Computed values

| crystal | space group | theory | remark | excess enthalpy over a mechanical mixture of P4/nmm CsMgP and P4/nmm RbMgP [meV/atom] |
|---|---|---|---|---|
| CsRbMg2P2 | P4mm, No. 99 | DFT-LDA | doubtful: it includes the strain energy of another functional's geometry | 4.248 |